Simulation summary

unimolecular dissociation pathway IrCl(PF3)2⁻ → PF3⁻ + IrCl(PF3) in vacuum by ωB97M-V//ωB97X-D3(BJ) (remark: not checked against measurements; includes a large, rough spin-orbit shift) => dissociation energy at 0 K 5.10 eV
gas-phase dissociation MoH2Cl4⁺ (in loosely held pieces) → MoH2Cl3 + Cl⁺ by ωB97M-V//ωB97X-D3(BJ) (remark: not checked against measurements) => dissociation energy at 0 K 7.49 eV
gas-phase reaction RhCl2(OH)⁻ → RhCl(OH) + Cl⁻ by ωB97M-V//ωB97X-D3(BJ) (remark: not checked against measurements) => dissociation energy at 0 K 2.37 eV
gas-phase reaction NbH3⁻ → NbH2 + H⁻ by ωB97M-V//ωB97X-D3(BJ) (remark: not checked against measurements) => dissociation energy at 0 K 3.34 eV